formula  space group  method  calculated bandgap [eV]
GeSn2SiO8  Pmmm  PW91  1.12